Q: What does DFT (r2SCAN) give for SrIn7 (space group P4/mmm)?
A: The atomic volume is 27.4 Å^3/atom.

Task: estimate the DFT (r2SCAN) result for LaCaH5 (space group R-3m).
Answer: atomic volume 12.3 Å^3/atom

Task: estimate the r2SCAN+rVV10 result for NbNa2CsS4 (space group I-42m).
Answer: atomic volume 28.9 Å^3/atom

Q: What does r2SCAN+rVV10 give for ZnSrBr4 (space group I-42m)?
A: The atomic volume is 30.9 Å^3/atom.